Computed values

calcite-type ScBO3 by HSEsol → calculated smallest direct gap 6.319 eV